In the lab, InP (F-43m) shows an ionisation energy of 5.7 eV (photoemission threshold). With PBE, we obtain for a (10-10)-oriented wurtzite InP surface (14.6 Å film) an ionization potential of 5.1 eV.